DFT results

crystal	symmetry	system	functional	remark	result	expt.
Rh2Cu	P-3m1	(0001) surface	RPBE	-	adsorption energy of CH3 by RPBE 1.13 eV	-
Li3OCl	Pm-3m	-	r2SCAN+rVV10	-	net moment 0.00 μB/atom	-
BaPr4Ni5	Cmcm	-	r2SCAN	4f moments left out	net moment 0.00 μB/atom	-
WS2:Ta ([Ta] = 10^20.6 cm⁻³, growth temperature 1100 °C, anion share 0.6)	-	-	VASP (PBEsol with hybrid band edges)	-	log10 of the holes per cm³ 20.60; acceptor level 0.203 eV; supersaturation 0.0213 eV	-
YOBr	R-3m	-	DD-r2SCANH with spin-orbit coupling	-	excess of the least direct gap over the band gap by DD-r2SCANH 0.42 eV	-
rhombohedral CuBi2TlSe4	R3m	element: Cu, temperature: 600, vacancies: 0	PET-MAD, by classical dynamics	an upper limit	log10 of Cu's tracer diffusion coefficient (or its upper limit) at 600 K in the perfect crystal, in dynamics under a universal potential -5.65 cm²/s; log10 of Cu's ionic conductivity (or its upper limit) at 600 K in the perfect crystal, in dynamics under a universal potential -1.42 S/cm	-
monoclinic zinc phosphorus trisulfide (Zn2P2S6)	C2/m	-	rev-vdW-DF2	-	density 3.22 g/cm³; energy above competing phases 5 meV/atom	density 3.18 g/cm³ (monoclinic)
Ge, doped with 10^20.58 cm⁻³ Ga, grown at 900 °C	-	-	our DFT code (r2SCAN)	an upper limit	log10 of the compensating charge per cm³ 12	-
SiO2: α-quartz with 1 Al, 1 C and 3 H added, and 2 Si removed, in charge state −1, structure c7435b	-	-	r2SCAN	-	energy from the start -0.15 eV	-
face-centered cubic actinium	-	spin polarisation off	r2SCAN	-	density 8.15 g/cm³; cohesive energy 3.52 eV/atom; states at Fermi level 1.912 per eV per atom	Ac (cubic, Fm-3m): density 10 g/cm³ (298 K)
orthorhombic BaLi2Ge(011)	Pmmn	-	PBE	-	surface energy 0.45 J/m2	-
monoclinic CuBiO2	C2/c	-	r2SCAN+rVV10	-	energy of formation -0.92 eV/atom	-
orthorhombic CuNi2MgY3	Pmmn	-	r2SCAN	-	volume 21.0 Å³/atom	-
orthorhombic lanthanum metaborate (LaB3O6)	Pca2_1	-	r2SCAN	-	energy of formation -2.98 eV/atom	-
NaLi2Au2	P4/mbm	-	r2SCAN	-	density 8.33 g/cm³; cohesive energy 2.67 eV/atom; states at Fermi level 0.272 per eV per atom	-
tetragonal PdMgLi	P4/nmm	-	r2SCAN	-	density 4.73 g/cm³; energy above competing phases 63 meV/atom; cohesive energy 2.88 eV/atom; states at Fermi level 0.29 per eV per atom	-